Within r2SCAN+rVV10, the etch step (*O)2Si(OH)2 + H2O(g) + H2O(g) → (*O)Si(OH)3 + *OH + H2O(g) (H2O breaking the Si-O back bond, with a second H2O as the proton's relay; once the site has reacted with 1 H2O) on non-crystalline SiO2 with free OH at an areal density of 1.4 nm⁻² (surface Si with pre-reaction bonds to O of 1.61, 1.62, 1.63 and 1.63 Å, of which the 1.63 Å one breaks, lateral cell area 1.45 nm²) (remark: this method missed its lab check on barriers; one patch of a glass that a learned potential made; one site of one small amorphous model; the barrier may be largely the molecule's release from another site; the surface is metastable, as it has a lower form) is found to have an activation energy from the adsorbed state of 0.96 eV, a saddle-point energy relative to the separated-reactant asymptote of -0.45 eV and a reverse barrier from the adsorbed products of 0.26 eV.